monoclinic HfO2 [P2_1/c], substitutional C impurity at the O site, on the O site with 3 Hf neighbours at a mean 2.08 Å, net spin 1 μB at charge +1 and 0 μB at charge 0, in a metastable form at charge 0 by DD-r²SCAN (remark: it has rearranged away from the named sites; one charge is never the lowest (negative U); such values missed their lab check) => lattice relaxation energy in charge state +1, starting from the relaxed structure of charge state 0 1.53 eV, Huang–Rhys factor in charge state +1, starting from the geometry of charge state 0 66, effective harmonic phonon energy of the q = +1 potential energy curve in the +1/0 configuration coordinate diagram 20 meV, lattice relaxation energy in charge state 0, starting from the relaxed structure of charge state +1 1.39 eV, Huang–Rhys factor in charge state 0, starting from the geometry of charge state +1 44, effective harmonic phonon energy of the q = 0 potential energy curve in the +1/0 configuration coordinate diagram 28 meV